{"formula": "Ag1 Li5 S6 Se2 V2", "sg": "No. 8", "xc": "HSE06", "remark": "doubtful: it includes the strain energy of another functional's geometry", "energy of mixing from Ag3VS3Se and Li3VS3Se in the R3m structure [meV/atom]": -6.398}
{"formula": "Ag1 Li2 S3 Se1 V1", "sg": "No. 8", "xc": "HSE06", "remark": "doubtful: it includes the strain energy of another functional's geometry", "energy of mixing from Ag3VS3Se and Li3VS3Se in the R3m structure [meV/atom]": -12.74}